[HSE06] oxygen vacancy with N added, close to the interface between Al2O3 and Ga-terminated GaAs(001), 0.1 Å into the amorphous Al2O3 from interface 1, the upper cation-terminated (001) face of GaAs against Al2O3 (remark: one site in one model; this method missed its lab check): isotropic hyperfine coupling constant A_iso of the 14N nucleus with the most spin density, charge state 0 = 30.2 MHz
[HSE06] near-interface O interstitial at Al2SiO5 on GaN(0001), at 1.3 Å from interface 2 into amorphous Al2SiO5 (GaN (000-1), N face, against Al2SiO5), q = +2: bonded to 2 Al + 1 Si, q = -2: bonded to 3 Al (remark: one site in one model; the defect moves or rebonds away from this site; this method missed its lab check): isotropic hyperfine coupling constant A_iso of the 14N nucleus with the most spin density, charge state +1 = 12.8 MHz
[HSE06] O vacancy decorated with NH near the interface of amorphous HfO2 on amorphous In2O3, depth in a-In2O3 = 2.4 Å, relative to interface 1 (remark: one site in one model; the passivant doesn't stay bonded at the defect; the defect moves or rebonds away from this site; this method missed its lab check): isotropic hyperfine coupling constant A_iso of the 14N nucleus with the most spin density, charge state +5 = 42.8 MHz